Simulation summary

r2SCAN+rVV10 gives the reaction Hf(NMe2)4 → C8H23HfN4* + H* (by C-H scission; Hf(NMe2)4 = tetrakis(dimethylamido)hafnium) at a full inhibitor layer of aniline (bound by aniline → C6H6N* + ½ H2; 3.3 per nm²), less one molecule per cell, on clean (10-10) facet of Ru (0.92 nm² cell) (remark: r2SCAN+rVV10's magnetism here may be an artefact) a Bader charge on the reacting C atom in the transition state of 0.27 e and a Bader charge on the reacting H atom in the transition state of 0.01 e. transition-state theory on optB88-vdW//r2SCAN+rVV10 gives H2 adsorbed on Si(100)-(2×1), with one H on each dimer atom, carrying the product of Si-H* + Ru(dmpd)2 → Si-Ru(dmpd)* + Hdmpd (with further changes of bonds) (1.18 nm² cell, gas at 10 Pa) (remark: not checked against measurements; includes a rearrangement of the surface; the precursor's own reaction is doubtful) a log10(equilibrium coverage) of the molecularly adsorbed species at 250 °C, as a fraction of sites and with reactions neglected of -10.2.